Simulation summary

Crystal & Case & Functional & Remark & Result \\
\hline
amorphous In-Ga-Zn oxide (In:Ga:Zn = 2:1:3) & Zn atom (bonded to 4 O; 3.88 Å from the defect) at interstitial H (charge -1; as H on metal; nearest metals Zn at 1.7 Å, Zn at 1.7 Å, Zn at 2.5 Å, Zn at 2.7 Å and In at 3.0 Å) & LAK on r2SCAN geometries & such values missed their lab check; a learned potential made the glass; usually not the lowest form at this charge; includes a lasting rearrangement of the glass & C_Q(⁶⁷Zn) 20.5 MHz \\
a-InGaZnO (In:Ga:Zn = 1:3:6) & Zn atom (bonded to 4 O; 2.51 Å from the defect) at an O vacancy (charge +2; the missing O was bonded to 1 Ga and 3 Zn; nearest metals Zn at 2.2 Å, Ga at 2.3 Å, Zn at 2.5 Å, Zn at 2.6 Å and Ga at 3.1 Å) & LAK on r2SCAN geometries & such values missed their lab check; a learned potential made the glass; includes a lasting rearrangement of the glass; the sign means little, as η is near 1 & C_Q(⁶⁷Zn) -23.6 MHz \\
a-InGaZnO (In:Ga:Zn = 1:1:4) & Zn atom (bonded to 4 O at 1.93 to 1.97 Å), defect-free, quenched sample 6 & HSE06 on r2SCAN geometries & such values missed their lab check; a learned potential made the glass & C_Q(⁶⁷Zn) 6.7 MHz \\
a-InGaZnO (In:Ga:Zn = 1:2:1) & Zn atom (bonded to 4 O; 3.02 Å from the defect) at an O vacancy (charge +2; the missing O was bonded to 1 In and 2 Ga; nearest metals In at 2.4 Å, Ga at 2.4 Å, Zn at 2.7 Å, Zn at 2.8 Å and Zn at 3.0 Å) & LAK on r2SCAN geometries & such values missed their lab check; a learned potential made the glass & C_Q(⁶⁷Zn) 19.3 MHz \\
amorphous ternary oxide containing indium and zinc in a mole ratio of 1 to 5 & Zn atom (bonded to 4 O at 1.99 to 2.09 Å) (the lower in coupling of 2 such), defect-free, quenched sample 6 & r2SCAN & such values missed their lab check; a learned potential made the glass & C_Q(⁶⁷Zn) -19.6 MHz; asymmetry parameter η of the electric field gradient tensor 0.47 \\
amorphous Ga-Zn oxide (Ga:Zn = 1:1) & Zn atom (bonded to 4 O at 1.95 to 2.03 Å), defect-free, quenched sample 4 & r2SCAN & such values missed their lab check; a learned potential made the glass & C_Q(⁶⁷Zn) 12.6 MHz; asymmetry parameter η of the electric field gradient tensor 0.63 \\
amorphous ternary oxide containing gallium and zinc in a mole ratio of 2 to 1 & Zn atom (bonded to 4 O; 3.06 Å from the defect) at interstitial H (charge +1; as a hydroxyl; nearest metals Zn at 2.4 Å, Ga at 2.4 Å, Ga at 2.5 Å, Zn at 2.6 Å and Ga at 2.7 Å) & r2SCAN & such values missed their lab check; a learned potential made the glass & C_Q(⁶⁷Zn) -9.8 MHz; asymmetry parameter η of the electric field gradient tensor 0.59 \\
amorphous In-Zn oxide (In:Zn = 1:1) & Zn atom (bonded to 4 O; 3.65 Å from the defect) at an O vacancy holding one H (charge +1; as H on metal; the missing O was bonded to 1 In and 2 Zn; nearest metals Zn at 1.8 Å, In at 2.1 Å, Zn at 2.4 Å, Zn at 3.4 Å and Zn at 3.5 Å) & HSE06 on r2SCAN geometries & such values missed their lab check; a learned potential made the glass; the structure isn't a minimum in HSE06 & C_Q(⁶⁷Zn) -27.4 MHz \\
amorphous In-Ga-Zn oxide (In:Ga:Zn = 2:3:1) & Zn atom (bonded to 4 O; 3.79 Å from the defect) at an O vacancy with one H 4.2 Å away (charge -1; as H on metal; the missing O was bonded to 2 In and 2 Ga; the metals nearest to the vacant site are In at 1.6 Å, Zn at 1.8 Å, Ga at 1.9 Å, Ga at 3.1 Å and Ga at 3.6 Å) & HSE06 on r2SCAN geometries & such values missed their lab check; a learned potential made the glass; it may ionize in a larger cell; metals trap two of the electrons, and in HSE06 such forms are almost never as stable as charge +1; the sign means little, as η is near 1 & C_Q(⁶⁷Zn) -13.7 MHz \\
amorphous ternary oxide containing indium and zinc in a mole ratio of 1 to 2 & Zn atom (neighbours O at 2.06, 2.08, 2.10 and 2.12 Å; H at 1.72 Å; nearest metal Zn at 2.93 Å; 1.72 Å from the defect) at an O vacancy with one H 2.9 Å away (charge -1; as H on metal; the missing O was bonded to 4 Zn; the metals nearest to the vacant site are Zn at 1.5 Å, Zn at 1.6 Å, Zn at 1.8 Å, Zn at 2.3 Å and Zn at 3.2 Å) & r2SCAN & such values missed their lab check; a learned potential made the glass; it may ionize in a larger cell; metals trap two of the electrons, and in HSE06 such forms are almost never as stable as charge +1 & C_Q(⁶⁷Zn) -12.2 MHz; asymmetry parameter η of the electric field gradient tensor 0.30 \\
underdense amorphous InGaZnO4 of density 5.24 g/cm³ & Zn atom (bonded to 4 O; 3.09 Å from the defect) at an O vacancy with one H 2.4 Å away (charge -1; as H on metal; the missing O was bonded to 1 Ga and 2 Zn; the metals nearest to the vacant site are Zn at 1.5 Å, Ga at 1.6 Å, Zn at 1.6 Å, Zn at 3.5 Å and Ga at 3.6 Å) & r2SCAN & such values missed their lab check; a learned potential made the glass; metals trap two of the electrons, and in HSE06 such forms are almost never as stable as charge +1 & C_Q(⁶⁷Zn) -17.5 MHz; asymmetry parameter η of the electric field gradient tensor 0.64 \\
amorphous ternary oxide containing gallium and zinc in a mole ratio of 1 to 5 & Zn atom (bonded to 4 O; 3.63 Å from the defect) at an O vacancy holding one H (charge +1; as H on metal; the missing O was bonded to 1 Ga and 3 Zn; nearest metals Ga at 1.7 Å, Zn at 2.0 Å, Zn at 2.3 Å, Zn at 2.4 Å and Zn at 3.4 Å) & HSE06 on r2SCAN geometries & such values missed their lab check; a learned potential made the glass & C_Q(⁶⁷Zn) 22.0 MHz \\
a-InGaZnO (In:Ga:Zn = 1:1:2) & Zn atom (bonded to 4 O and 1 H; to 4 O without the defect; 1.78 Å from the defect) at interstitial H (charge -1; as H on metal; nearest metals Ga at 1.7 Å, Zn at 1.8 Å, Zn at 2.3 Å, Ga at 2.4 Å and Ga at 3.5 Å) & LAK on r2SCAN geometries & such values missed their lab check; a learned potential made the glass; usually not the lowest form at this charge & C_Q(⁶⁷Zn) 14.7 MHz \\
amorphous ternary oxide containing indium and zinc in a mole ratio of 1 to 3 & Zn atom (bonded to 4 O; 3.03 Å from the defect) (the higher in coupling of 2 such) at an O vacancy (charge 0; the missing O was bonded to 4 Zn; nearest metals Zn at 1.2 Å, Zn at 1.5 Å, Zn at 2.6 Å, Zn at 3.0 Å and Zn at 3.0 Å) & r2SCAN & such values missed their lab check; a learned potential made the glass; it may ionize in a larger cell; includes a lasting rearrangement of the glass & C_Q(⁶⁷Zn) 25.0 MHz; asymmetry parameter η of the electric field gradient tensor 0.71 \\
amorphous ternary oxide containing gallium and zinc in a mole ratio of 1 to 2 & Zn atom (bonded to 4 O; 3.89 Å from the defect) at an O vacancy (charge +2; the missing O was bonded to 1 Ga and 2 Zn; nearest metals Zn at 2.3 Å, Zn at 2.6 Å, Ga at 2.9 Å, Zn at 3.1 Å and Zn at 3.1 Å) & HSE06 on r2SCAN geometries & such values missed their lab check; a learned potential made the glass & C_Q(⁶⁷Zn) -25.4 MHz \\
a-InGaZnO (In:Ga:Zn = 1:4:1) & Zn atom (bonded to 5 O at 1.90 to 2.33 Å), defect-free, quenched sample 8 & HSE06 on r2SCAN geometries & such values missed their lab check; a learned potential made the glass & C_Q(⁶⁷Zn) 40.1 MHz \\